Computed values

Si: the Si(001) surface with 1 B, 2 P and 1 H added, structure ac082c
functional: PBEsol
energy from the start: -1.68 eV